AuSr₂As (R-3m) by PBEsol => θD from elastic constants 169.7 K
Sn₂Sr (Pnma) by r2SCAN => θD from elastic constants 174.4 K
SnAgCuY₂ (Amm2) by PBEsol => θD from elastic constants 252.9 K
ordered Ba₀.₅Sr₀.₅LaAu₂Sn₂ (C2/m) by SevenNet-l3i5 (machine-learned potential) => θD from elastic constants 157.1 K
AgK₃Cl₄ (Cmmm) by PBEsol => θD from elastic constants 188.2 K
La₂MgO₄ (Imma) by PBEsol => θD from elastic constants 380.2 K
ordered CuS₀.₅Te₀.₅ (P-4m2) by PBEsol => θD from elastic constants 200.4 K
Bi₂Zn₃CaN₆ (P1) by PBEsol => θD from elastic constants 337.4 K